Calculated properties

[MN15-L] tetragonal Ta4AlS8 in I-4m2, neutral N_i defect, 26-atom simulation cell: near-Fermi-level density of states (DOS, window half-width ≈ 0.4 eV) = 0.272 states/eV per atom